With HSE06, we obtain for GeSiO4 (I-4) a calculated Eg of 6.8 eV.

With r²SCAN, we obtain for LuHPo (P-6m2) a calculated Eg of 1.6 eV.

With HSE06, we obtain for SrSe3 (P-42_1m) a calculated Eg of 2.0 eV.

With HSE06, we obtain for Sn3Zn2O8 (P6_3mc) a calculated Eg of 3.2 eV.

Calculations on UKRbCl6 (P-31c) with HSE06 yield a calculated Eg of 3.3 eV.

Calculations on NpCs2O2Br4 (C2/m) with r2SCAN+rVV10 yield a calculated Eg of 1.3 eV.

With HSE06, we obtain for C3H4N2OS (P21/c) a calculated Eg of 4.8 eV.

Calculations on Al4RuLaSi2 (P4/mmm) with r²SCAN yield a calculated Eg of 0.0 eV.

Calculations on BiNaSi2O6 (C2/c) with HSE06 yield a calculated Eg of 5.1 eV.

With HSE06, we obtain for AmO8I2 (P2_1/c) a calculated Eg of 3.0 eV.

Calculations on CsH2Te (Cmcm) with HSE06 yield a calculated Eg of 0.0 eV.

With HSE06, we obtain for In4SnGeS8 (R3m) a calculated Eg of 0.0 eV.